compound, symmetry, method, result
triclinic PdCl5, "P-1, triclinic", r2SCAN+rVV10, shortest Cl–Cl bond length 2.28 Å; nearest-neighbour Pd–Cl distance 2.33 Å
monoclinic Tl2AuAsSe4, "C2, monoclinic", r2SCAN+rVV10, nearest-neighbour As–Se distance 2.32 Å; nearest-neighbour Au–Se distance 2.43 Å; nearest-neighbour Tl–Au distance 3.14 Å; nearest-neighbour Tl–Se distance 3.23 Å
Cu3SnS4, P-43m, DFT (r2SCAN), nearest-neighbour Cu–S distance 2.28 Å; nearest-neighbour Sn–S distance 2.44 Å
monoclinic Hf3CSe3, "P2_1/m, monoclinic", DFT (r2SCAN), nearest-neighbour Hf–C distance 2.26 Å; nearest-neighbour Hf–Se distance 2.62 Å
monoclinic K2NaPbF6, "P2_1/c, monoclinic", DFT (r2SCAN), nearest-neighbour Pb–F distance 2.24 Å; nearest-neighbour Na–F distance 2.27 Å; nearest-neighbour K–F distance 2.65 Å
monoclinic RaNp(PO4)2, "C2/c, monoclinic", r2SCAN+U, nearest-neighbour P–O distance 1.53 Å; nearest-neighbour Np–O distance 2.30 Å; nearest-neighbour Ra–O distance 2.82 Å
CaMo2O2(PO4)2, C2/c, r2SCAN+U, nearest-neighbour P–O distance 1.53 Å; nearest-neighbour Mo–O distance 1.80 Å; nearest-neighbour Ca–O distance 2.44 Å
tetragonal MnGa3, "P4_2/mnm, tetragonal", DFT (r2SCAN), nearest-neighbour Mn–Ga distance 2.41 Å
tetragonal Ce2EuS2F4, "I4/mmm, tetragonal", DFT (r2SCAN), nearest-neighbour Eu–F distance 2.46 Å; nearest-neighbour Ce–F distance 2.62 Å; nearest-neighbour Ce–S distance 2.90 Å
orthorhombic Ti3NiPt2GaAl2, "Amm2, orthorhombic", DFT (r2SCAN), nearest-neighbour Ni–Al distance 2.43 Å; nearest-neighbour Ni–Ga distance 2.44 Å; nearest-neighbour Pt–Al distance 2.64 Å; nearest-neighbour Ti–Ni distance 2.69 Å; nearest-neighbour Ti–Pt distance 2.69 Å
orthorhombic Cs2MnAuS4, "Amm2, orthorhombic", r2SCAN+rVV10, nearest-neighbour Mn–S distance 2.29 Å; nearest-neighbour Au–S distance 2.36 Å; nearest-neighbour Cs–S distance 3.44 Å
Pd3Pt4, Immm, DFT (r2SCAN), nearest-neighbour Pd–Pt distance 2.76 Å; shortest Pd–Pd bond length 2.77 Å; shortest Pt–Pt bond length 2.77 Å
Ag2AuSbSe4, I-4, r2SCAN+rVV10, nearest-neighbour Sb–Se distance 2.55 Å; nearest-neighbour Au–Se distance 2.57 Å; nearest-neighbour Ag–Se distance 2.62 Å
tetragonal Sr2Cu4GeAs3, "P-4m2, tetragonal", DFT (r2SCAN), nearest-neighbour Cu–As distance 2.46 Å; nearest-neighbour Cu–Ge distance 2.51 Å; nearest-neighbour Sr–As distance 3.21 Å
triclinic MnSeO4·5H2O, "P-1, triclinic", r2SCAN+U+rVV10, nearest-neighbour H–O distance 0.97 Å; nearest-neighbour Se–O distance 1.64 Å; nearest-neighbour Mn–O distance 2.11 Å
orthorhombic Fr2CoSiO4, "Cmc2_1, orthorhombic", r2SCAN+U, nearest-neighbour Si–O distance 1.63 Å; nearest-neighbour Co–O distance 1.94 Å; nearest-neighbour Fr–O distance 3.06 Å